DFT results

RbHgCO3F (#187)
functional: DD-r²SCANH with spin-orbit coupling
calculated energy gap: 3.2 eV

Te3O7 (#2)
functional: HSE06
calculated energy gap: 2.3 eV

WSn2MgO6 (#160)
functional: HSE06
calculated energy gap: 2.8 eV

Bi2BaLi4Te (#123)
functional: HSE06
calculated energy gap: 0.3 eV

Li5AuO4 (C2/m)
functional: HSE06
calculated energy gap: 3.8 eV

Rb2Ge2O5 (#9)
functional: HSE06
calculated energy gap: 4.7 eV

HgI2 (Cmc21)
functional: HSE06+D3
calculated energy gap: 2.6 eV
measured: band gap 2.39 eV (β)

FeZrSe (F-43m)
functional: HSE06
calculated energy gap: 1.1 eV

BiCuK2 (#63)
functional: HSE06
calculated energy gap: 1.4 eV

LiSb5S8 (P-1)
functional: HSE06
calculated energy gap: 1.8 eV

Zn5Mg3B (#189)
functional: PBEsol
calculated energy gap: 0.0 eV

InAlB2O6 (#148)
functional: HSE06
calculated energy gap: 6.0 eV

ScIn(BO3)2 (R-3)
functional: DD-r²SCANH with spin-orbit coupling
calculated energy gap: 7.5 eV

RbHClF (#31)
functional: GW (G₀W₀@r²SCAN)
calculated energy gap: 9.0 eV

Ge5Te2 (#115)
functional: r²SCAN+rVV10
calculated energy gap: 0.0 eV

TcMg2LiN4 (#7)
functional: r²SCAN
calculated energy gap: 2.4 eV